Simulation summary

compound, symmetry, system, theory, effective mass of electrons [m_0]
NaAuO₂, P1̄, same cell size and shape as NaMnO₂, DFT (r2SCAN), 0.69